{"formula": "CaCoN", "sg": "P4_2/mmc, No. 131", "xc": "r2SCAN", "crystallographic density D_x [g cm⁻³]": 4.21, "energy relative to the most stable decomposition products [meV/atom]": -23, "E_coh [eV/atom]": 4.57}